Formula; Symmetry; Case; Theory; Remark; Result
Ti6AlAs2; P-62m; Cd substituting for Al, 25% Cd; r2SCAN; -; "lattice constant a 6.886 Å; lattice constant c 3.610 Å; mean distance from the doped site to its 9 nearest neighbours 2.683 Å; change in volume per atom 0.853 %"
cubic AgInBi; F4̄3m, #216; neutral Ag on the In site (Ag_In), supercell size: 24 atoms; r2SCAN; doubtful; density of states within about 0.4 eV of the Fermi level 0.477 states/eV per atom
trigonal AgCuAl₄; P3m1, #156; (112̄0) surface, 7.1 Å thick film; PBEsol; doubtful; density of states within about 0.2 eV of the Fermi level 0.390 states/eV per atom
tetragonal Fr₂AgAuCl₆; I4/mmm, #139; (100) surface, 10.9 Å thick film; HISS; -; electron affinity 4.7 eV
tetragonal YCoGe; P4/nmm, #129; neutral Ge monovacancy (V_Ge), supercell size: 24 atoms; HISS; -; density of states within about 0.4 eV of the Fermi level 0.367 states/eV per atom
rhombohedral Fe₄Ni; R3̄m, #166; (101̄1) surface, 8.4 Å thick film; r2SCAN+rVV10; -; work function 4.4 eV
MgScGa; Pnma; -; BEEF-vdW; doubtful: it includes the strain energy of another functional's geometry; energy of formation -0.4 eV/atom
CoPd4Pt4; Cm; -; PBEsol; -; volume 14 Å³/atom
Ga2Te5; I4/m; Nb substituting for Ga, 25% Nb; r2SCAN+rVV10; -; "net spin moment of the cell 2 μB; largest spin moment on one atom 1.622 μB"
ScIrGa2; -; (110) film, about 8 Å thick (on the ordered crystal's own axes), with Mg for the outermost Sc; r2SCAN; -; work function 3.8 eV
orthorhombic AgPbI₃; Cmc2₁, #36; 2D sheet, 1-layer; rev-vdW-DF2; -; electron affinity 4.0 eV
cubic RbUO₃; Pm3̄m, #221; -; LDA+U; doubtful; theoretical widest gap near the Fermi level 2.861 eV
monoclinic BaAg₂SiSe₂Te₂; C2, #5; (100) surface, 7.3 Å thick film; SevenNet-l3i5 (machine-learned potential); -; surface energy 0.1 J/m2
monoclinic Mo₁₀Si₅P; C2, #5; neutral Mo monovacancy (V_Mo) (15-fold site), supercell size: 32 atoms; LDA; -; density of states within about 0.4 eV of the Fermi level 0.643 states/eV per atom
InTe; I4/mcm; (101) surface, 5.4 Å film; WC; -; electron affinity 4.1 eV
SrPd2ZnGa; I-4m2; neutral Pd vacancy, 25-atom cell, from the pure elements; PBEsol; -; defect formation energy 1.5 eV